Task: estimate the r²SCAN result for elpasolite Rb2KCoF6.
Answer: density 3.91 g/cm³ and cohesive energy 4.01 eV/atom